At the LAK + Landauer transport level, the bcc W(110) / one sheet of 2H-MoS2 / bcc W(110) junction (layers listed bottom up, coincidence at 6:5:6 surface cells, strain ≤ 1.2%, successive twists 19° then 19° between close-packed directions, zigzag direction for the 2D sheet) (remark: the same calculation in r2SCAN missed its lab check on sharp joins of pure metals; an idealized interface) shows a RA of 3.61 fΩ m², a 1 − T̄ (T̄ = mean electron transmission probability) of 72.3 % and a Landauer conductance per unit cross-sectional area of 0.2005 ×10¹⁵ S/m².
According to optB88-vdW//rev-vdW-DF2, bond scission in SiClF* yielding SiF* + Cl* on hexagonal MoSi2(10-11) terminated by Si atoms (remark: not checked against measurements) has a reaction energy relative to isolated adsorbed species, without coadsorbate interactions of -0.24 eV.
At the DFT-r2SCAN level, a Mo_Al center in α-Al2O3 (space group #167) (defect charge of +3) shows an on-site force constant of Mo along the softest direction of 37.1 eV/Å², a Mo self-force constant in the principal direction of intermediate stiffness of 44.3 eV/Å² and an on-site force constant of Mo along the stiffest direction of 44.3 eV/Å².
At the RPBE level, an Al_i center in trigonal Pd2Al3 (space group #164) (remark: not checked against measurements) shows an effective defect formation energy in the stoichiometric compound at 300 °C of 0.53 eV.
At the PBE0-D3(BJ) on r2SCAN+rVV10 geometries level, the reaction Si-O + HCl → Si-Cl + H-O of one molecule with one Si-O bond in a-SiO2 (site selected for a low-lying product state, Si–O distance 1.63 Å, first shell of 4 O for the attacked Si and 2 Si for the leaving O, Si–O–Si = 143°) (remark: a learned potential made the glass) shows a calculated band gap at Γ of the host cell before the molecule is added of 8.24 eV, a calculated reactant-state energy gap of the cell at the Gamma point (molecule alongside) of 7.86 eV, a calculated band gap Eg at Γ for the transition structure of 7.07 eV and a calculated Eg (supercell, Γ, product state) of 7.88 eV.
At the r2SCAN-D4/SMD//B3LYP-D4 level, the Si-Si bond-breaking attack of OH⁻(aq) on the Si(OH)3-SiH3 cluster model of silicon (2 added explicit waters, c(etchant) = 1 mol/L, along the associative path) (remark: this method missed its lab check) shows a G_rel of the product complex (25 °C, reference: infinitely separated reactants) of -121.7 kJ mol⁻¹.
At the optB88-vdW//rev-vdW-DF2 level, SiH2I2 adsorbed on Si-terminated ZrSi2(021) (axes c < a < b) (remark: the same calculation in rev-vdW-DF2 missed its lab check; some starts fell apart, so it may be short-lived) shows an energy of adsorption (negative = exothermic) of -0.73 eV and a formation energy relative to HI(g), SiH4(g) and H2(g) of -2.10 eV.
At the LAK on r2SCAN geometries level, an O atom (bonded to 4 In; 3.72 Å from the defect) at an O vacancy (charge +2; the missing O was bonded to 3 In and 1 Ga; nearest metals In at 2.2 Å, Ga at 2.3 Å, In at 2.3 Å, In at 2.8 Å and Ga at 3.1 Å) in amorphous InGaO_x (In/Ga = 3/1) (remark: such values missed their lab check; a learned potential made the glass) shows a NQCC C_Q for ¹⁷O of -1.88 MHz.
According to r2SCAN+rVV10, Ag_4 on clean NiAl(110) (energetically preferred 3D or upright adsorption geometry) has a minimum intra-cluster Ag-Ag bond length of 2.71 Å, a nearest-neighbour distance to surface Ni of 2.58 Å, a net Bader charge of the cluster of -0.64 e, a net spin magnetization of the cluster by Hirshfeld partitioning of 0.0 μ_B and a cluster–substrate binding energy excluding the relaxation of the detached cluster (positive = bound) of 7.01 eV.
According to rev-vdW-DF2, a vacancy of N beside a vacancy of N in free-standing monolayer h-BN (remark: depends on the cell's size; not checked against measurements) has a binding energy for neutral pair from neutral constituents (positive = bound) of 3.36 eV.
At the CCSD(T)//ωB97X-D3(BJ) level, the gas-phase dissociative ionization e⁻ + GaEtCl → GaEt⁺ + Cl + 2 e⁻ (remark: not checked against measurements) shows an Eth (thermochemical, 0 K) of 10.42 eV.
At the r2SCAN-D4/SMD//B3LYP-D4 level, OH⁻ attack on a Si(OH)3-OSiH3 cluster representing SiO2 with Si–O bond rupture in aqueous medium (no further explicit waters, etchant at 1 mol/L, associative path) (remark: this method missed its lab check; with so few waters the separated reactants lie too high, so the etchant seems too reactive) shows a ΔG‡ at 25 °C (maximum rise in G from the reactants or any prior minimum) of 55.7 kJ mol⁻¹ and a decadic logarithm of the Eyring–Polanyi rate per bond in s⁻¹ at 25 °C with etchant at 1 mol dm⁻³ of 3.0.